Calculated properties

P at the Σ5 (310)[001] symmetric tilt grain boundary in bcc Mo, interstitial, 3.19 solute atoms per nm² by LAK + Landauer transport (remark: the same calculation in r2SCAN missed its lab check on pure metals' clean boundaries; the solute changed the boundary's structure; may not be converged) -> solute-induced increase in specific grain boundary resistance 0.165 fΩ m², area-specific resistance 0.868 fΩ m², average electron reflection coefficient 50.7 %, Landauer conductance divided by cross-sectional area 0.5838 ×10¹⁵ S/m²
Ta at the Σ3 (112)[1-10] symmetric tilt grain boundary in fcc Cu, substituting for Cu, 3.19 solute atoms per nm² by LAK + Landauer transport (remark: the same calculation in r2SCAN missed its lab check on pure metals' clean boundaries; may not be converged) -> solute-induced increase in specific grain boundary resistance 0.753 fΩ m², area-specific resistance 0.863 fΩ m², average electron reflection coefficient 49.3 %, Landauer conductance divided by cross-sectional area 0.5713 ×10¹⁵ S/m²